Computed values

r²SCAN+U run on Ba₂CaCu₂O₈Tl₂ (I4/mmm) finished: E_f = -1.75 eV per atom